Simulation summary

Within HSE06, GeIn$_3$Na$_3$O$_8$ in R$\bar{3}$m is found to have a theoretical smallest direct band-gap energy E$_g$,dir of 3.76 eV and a theoretical SOC-corrected band gap of 3.76 eV.
Within r2SCAN, InMgS$_4$Sc in Imma is found to have an enthalpy of formation of -1.54 eV atom⁻¹.
Ce$_2$NpRb$_3$S$_6$ in C2/m was studied in r2SCAN+rVV10, where its electron m* (∥ b) equals 0.78 mₑ, its effective mass of electrons at an angle of 16° to [101] equals 0.79 mₑ and its effective mass of electrons at an angle of 11° to [10$\bar{1}$] equals 0.81 mₑ.
Within r2SCAN, Ir$_2$Sc in P6$_3$/mmc is found to have a g(E$_F$) of 0.34 per eV per atom.
BCsS$_4$Th in P2$_1$/m was studied in r2SCAN+rVV10 shifted to the HSE06 gap, where its photon energy hν at the 1 per micron onset of direct absorption equals 3.60 eV, its theoretical energy difference ΔE (absorption onset minus band gap) equals 0.31 eV, its photon energy hν at the 10 per micron onset of direct absorption equals 3.75 eV, its direct absorption coefficient at 589 nm equals 0.00 per μm and its ideal solar cell efficiency η (thickness L = 0.5 μm, direct absorption) equals 1.0 %.
Within r2SCAN, AlPd$_9$Ti$_2$ in P4/mmm is found to have a nearest-neighbour bond length d(Ti–Pd) of 2.70 Å, a smallest palladium–palladium separation d$_{min}$ of 2.74 Å and a nearest-neighbour bond length d(Pd–Al) of 2.75 Å.
Within r2SCAN, AuS$_8$Zr$_4$ in F$\bar{4}$3m is found to have an enthalpy of formation of -1.58 eV atom⁻¹.
Cl$_2$Cs$_5$O$_4$Tc in Amm2 was studied in r2SCAN+rVV10, where its density of states effective mass for electrons equals 2.5 mₑ, its CB effective density of states at 300 K equals 9.9e+19 per cm³, its energy separation to the next conduction band of the same spin equals 0.02 eV, its hole effective mass equals 35 mₑ, its valence-band density-of-states effective mass equals 13 mₑ and its N$_v$ at 300 K equals 1.1e+21 per cm³.
Within r2SCAN+U+rVV10, Cl$_8$CsMn$_2$Pb in P$\bar{3}$ is found to have an enthalpy of formation of -1.49 eV atom⁻¹.
Within r2SCAN+rVV10, BaRuSi in Cmcm is found to have a volume-normalized absorption cross section of a small nanosphere in water (400–700 nm) of 19 μm²/μm³ and a volume-normalized absorption cross section of a small nanosphere in water (700–1350 nm) of 11 μm²/μm³.
Within r2SCAN+rVV10, CoNiTe$_2$ in Ibam is found to have a shear modulus μ of 23.3 GPa, an E-modulus of 57.4 GPa, a Poisson's ratio σ of 0.23, a density of 7.21 g/cm^3, an inverse volume compressibility of 33.9 GPa and a universal anisotropy index (5G_V/G$_R$ + K$_V$/K$_R$ − 6) of 0.68.
LiFeAlH6 in P63 was studied in r2SCAN, where its r2SCAN gap without SOC equals 1.77 eV.